Simulation summary

Calculations on anatase TiO₂ with 3 Sc_Ti + 1 Sc_i per 16 f.u. (most stable of the configurations tested, unstressed, P1 space group, axes in the ideal anatase setting with a ≤ b) with DFT-PBEsol (remark: the same calculation in PBEsol on the r2SCAN+rVV10 structure missed its lab check) yield an optical permittivity along a of 6.18, an optical permittivity along b of 5.89 and an optical permittivity along c of 5.64.